Calculations on Ca₄Sc₆O₁₃ [I-43m, cubic] with DFT (PBEsol) yield a polycrystalline Poisson's ratio ν (Hill average) of 0.379, a polycrystalline longitudinal elastic wave velocity vl of 6.302 km/s, a polycrystalline transverse sound velocity of 2.785 km/s and a Debye characteristic temperature from elastic data of 359.6 K.

Calculations on Ni₂SnO₄ [Fd-3m, cubic] with rigid-ion Morse (force field) (remark: not the ground state) yield a polycrystalline Poisson's ratio ν (Hill average) of 0.358, a polycrystalline longitudinal elastic wave velocity vl of 6.046 km/s, a polycrystalline transverse sound velocity of 2.845 km/s and a Debye characteristic temperature from elastic data of 424.5 K.

Calculations on MgZrRu₄ [F-43m, cubic] with DFT (PBEsol) yield a polycrystalline Poisson's ratio ν (Hill average) of 0.393, a polycrystalline longitudinal elastic wave velocity vl of 5.544 km/s, a polycrystalline transverse sound velocity of 2.329 km/s and a Debye characteristic temperature from elastic data of 312.9 K.

Calculations on TiMnIrSn [F-43m] with DFT (PBEsol) yield a polycrystalline Poisson's ratio ν (Hill average) of 0.299, a polycrystalline longitudinal elastic wave velocity vl of 5.510 km/s, a polycrystalline transverse sound velocity of 2.950 km/s and a Debye characteristic temperature from elastic data of 401.1 K.

With hybrid DFT (HSE06), we obtain for Zr₃Zn [Pm-3m, cubic] a polycrystalline Poisson's ratio ν (Hill average) of 0.280, a polycrystalline longitudinal elastic wave velocity vl of 4.860 km/s, a polycrystalline transverse sound velocity of 2.686 km/s and a Debye characteristic temperature from elastic data of 324.9 K.

Calculations on NbAgNi₄ [F-43m, cubic] with MACE-MPA-0 (machine-learned potential) yield a polycrystalline Poisson's ratio ν (Hill average) of 0.308, a polycrystalline longitudinal elastic wave velocity vl of 5.955 km/s, a polycrystalline transverse sound velocity of 3.139 km/s and a Debye characteristic temperature from elastic data of 445.0 K.

Calculations on Ti6SiAs [Pm-3] with DFT (PBEsol) yield a polycrystalline Poisson's ratio ν (Hill average) of 0.312, a polycrystalline longitudinal elastic wave velocity vl of 6.394 km/s, a polycrystalline transverse sound velocity of 3.343 km/s and a Debye characteristic temperature from elastic data of 450.1 K.

Calculations on aluminum niobate [F-43m, cubic] with DFT (PBEsol) yield a polycrystalline Poisson's ratio ν (Hill average) of 0.400, a polycrystalline longitudinal elastic wave velocity vl of 7.578 km/s, a polycrystalline transverse sound velocity of 3.097 km/s and a Debye characteristic temperature from elastic data of 363.8 K.